Compound  Symmetry  System  Method  Remark  Result
Zn4Hf4BiSb3  I4mm  -  PET-OMAD-S (machine-learned potential)  -  shear modulus (Hill average) 39.62 GPa; Young's modulus (Hill average) 102.5 GPa; highest zone-centre vibration of the computed cell 184.8 cm⁻¹; energy of mixing from ZnHfBi and ZnHfSb in the P4/nmm structure 3.500 meV/atom; Poisson's ratio (Hill average) 0.293; longitudinal speed of sound in a polycrystal 3.628 km/s
La2InTe  P4/mmm, no. 123  -  TM  -  density of states within about 0.2 eV of the Fermi level 0.779 states/eV per atom; mean Fermi velocity 3.478 10⁵ m/s
Cd2Br3Cl3  C2  at 0.5 GPa  r²SCAN  -  theoretical smallest direct gap 2.849 eV
ScVN2  R-3m, no. 166  -  HSE06  -  energy of formation -1.54 eV per atom
Hf3S5Te  P31m, no. 157  -  r2SCAN+rVV10  without LO-TO splitting  top optical phonon 319 cm⁻¹
ordered Ga0.5Al0.5P0.5As0.5  R3m, no. 160  -  r²SCAN  -  energy of formation -0.57 eV per atom
K2PdF3Br  Amm2, no. 38  -  r²SCAN  without LO-TO splitting  top optical phonon 511 cm⁻¹
InSbS4  P2/m  -0.5% uniaxial strain along [010]  MACE-MPA-0+D3(BJ) (machine-learned potential)  doubtful: it relaxed to a cell whose proportions differ from the given one's by over 8%  volume 21.7 Å³ per atom
Sn3GeC4  Amm2  -  r²SCAN  -  mean electronic relative permittivity 8.586; long-wavelength refractive index (mean over directions) 2.930
Ag6InSb  P-6m2  -  r²SCAN  -  density of states within about 0.2 eV of the Fermi level 0.244 states/eV per atom
K2BiRuO6  Fm-3m, no. 225  -  TM  -  volume 14.6 Å³ per atom
TaNb3AsBi3  Pmm2, no. 25  ε_[010] = -2.4%, uniaxial  r²SCAN  -  volume 21.6 Å³ per atom